Simulation summary

- Sr2TiNbO6 (Fm-3m): revPBE (remark: doubtful: it includes the strain energy of another functional's geometry) mixing enthalpy with respect to Pm-3m SrNbO₃ and Pm-3m SrTiO₃ -20.62 meV/atom